formula; system; functional; remark; quadrupole coupling C_Q of ⁷¹Ga [MHz]
a-InGaZnO4 cooled at a rate of 3 × 10¹² K/s; "Ga atom (bonded to 4 O; 2.25 Å from the defect) at interstitial H (charge -1; as a hydroxyl; nearest metals Ga at 2.2 Å, In at 2.5 Å, Zn at 2.6 Å, Ga at 2.7 Å and Ga at 2.8 Å)"; LAK on r2SCAN geometries; "such values missed their lab check; a learned potential made the glass; it may ionize in a larger cell; metals trap two of the electrons, and in HSE06 such forms are almost never as stable as charge +1; includes a lasting rearrangement of the glass"; 9.3